{"formula": "NaV3O8", "sg": "P21/m", "case": "neutral O vacancy (site 6 of 8), 48-atom cell, from the pure elements", "xc": "PBEsol", "defect formation enthalpy ΔHf [eV]": 2.87}
{"formula": "Cd6SSe5", "sg": "Cm", "case": "neutral V_Se center (site 2 of 5), calculated in a cell of 24 atoms", "xc": "HSE06@PBE", "calculated largest energy gap near the Fermi level [eV]": 1.367, "calculated energy separation between the highest filled and lowest empty states [eV]": 1.367}